Computed values

According to GGA-PBEsol, potassium sulfide (K2S3) in Cmc2_1 has an electron effective mass of 0.56 m_0.

According to r²SCAN, barium scandium tantalum oxide (Ba2ScTaO6) in P4/mmm (-3.6% biaxial strain parallel to (001), zero out-of-plane strain) (remark: doubtful) has an electron effective mass of 0.44 m_0.

According to GGA-PBE, niobium sulfide (Nb2S5) in Pbam has an electron effective mass of 0.36 m_0.

At the GGA-PBE level, sodium lanthanum titanium oxide (NaLaTi2O6) in Pmm2 (P = 5 GPa) (remark: doubtful) shows an electron effective mass of 0.56 m_0.

According to GGA-PBE, GeSSe in I2_12_12_1 has an electron effective mass of 0.79 m_0.

According to LDA, strontium aluminum zirconium oxide (SrAl2ZrO6) in I-42m has an electron effective mass of 1.30 m_0.

At the r²SCAN level, yttrium gallium aluminum nitride (YGaAl2N4) in C2/m (-1% uniaxial deformation along [100]) shows an electron effective mass of 0.48 m_0.

At the GFN1-xTB (tight binding) level, Si2CGe in I-42d (+2% biaxial strain in the (001) plane, other dimensions held) shows an electron effective mass of 0.33 m_0.

At the r²SCAN level, magnesium tin oxide (Mg5Sn2O7) in C2/m (at the lattice parameters of Mg5Zn2O7) shows an electron effective mass of 0.52 m_0.

At the r²SCAN level, magnesium cadmium zinc oxide (MgCd2Zn3O6) in Cm (+3.6% isotropic strain within the (100) plane) shows an electron effective mass of 0.18 m_0.

According to rev-vdW-DF2, ordered Ba0.5Ca0.5TiO3 in P4/mmm (shear strain of +6.75% between the [110] and [001] directions) has an electron effective mass of 0.54 m_0.

At the GGA-PBE level, ordered CuIn0.5Ga0.5O2 in Pmma (+4.5% uniaxial deformation along [001]) (remark: doubtful: the gap is so narrow that the bands may be inverted) shows an electron effective mass of 0.46 m_0.

According to GGA-PBEsol, scandium indium aluminum oxide (ScIn2AlO6) in R3 has an electron effective mass of 0.30 m_0.

According to LDA, PAsO4 in Pnma has an electron effective mass of 1.19 m_0.

According to GFN1-xTB (tight binding), ordered W0.5Mo0.5S0.5Se1.5 in Cm (-2.4% isotropic strain within the (100) plane) (remark: doubtful) has an electron effective mass of 0.66 m_0.

According to GGA-PBE, Mg2TlInH6 in P4/mmm (remark: doubtful: the gap is so narrow that the bands may be inverted) has an electron effective mass of 0.25 m_0.